First-principles data

formula  symmetry  case  theory  remark  result
Y$_{4}$PtCu$_{3}$  Pmm2  -  r2SCAN  -  heat of formation -0.53 eV atom⁻¹
Pr$_{7}$TiNi$_{8}$Bi$_{8}$  F$\bar{4}$3m  -  HSE06  -  crystal density 9.33 g/cc
RbCd4As3  R-3m  (10-14) surface  the study of adsorption in HSE06+D4 (starting from r²SCAN's structures)  at this coverage  H* adsorption energy ΔE$_{ads}$ (hybrid DFT, HSE06+D4) 0.43 eV; hydrogen adsorption energy minus CO adsorption energy from HSE06 with the D4 dispersion correction 0.62 eV
NbSi (101) surface  Pnma  slab: large  r2SCAN  -  energy of hydrogen adsorption with the regularized-restored SCAN (r²SCAN) functional -0.507 eV